Simulation summary

Formula & Space group & System & Theory & ¹⁴N isotropic hyperfine coupling constant [MHz] & ¹⁴N anisotropic hyperfine constant b (A∥ = a + 2b) [MHz] & ¹⁴N quadrupole coupling constant e²qQ/h [MHz] & N↑ − N↓ in the atom's Voronoi cell [electrons] \\
\hline
wurtzite AlN & P63mc & C on N's site next to Ga on Al's site, charge 0, spin 1/2, about C1 symmetry, nucleus: N with 4 Al at 1.89 to 1.91 Å, 3.11 Å from the atom with the most spin & PBEsol on HSE06 geometries & 3.79 & 2.91 & 0.35 & 0.055 \\